DFT results

We ran PET-OMAD-S (machine-learned potential) on BaTiNb2O8 (P-3m1, No. 164) and found that its lowest optical phonon at the zone centre (negative if imaginary) is -42.11 cm⁻¹.

We ran HSE on Ir3Zn (I4/mmm, No. 139) and found that its elastic Debye temperature is 377.6 K.